## Co2Ge3O8 [C2/m]
GGA-PBEsol results
heat of formation: -1.3 eV atom⁻¹

## Bi2S3Sb2Se3, freestanding sheet
r²SCAN results
remark: doubtful
ionization energy: 5.6 eV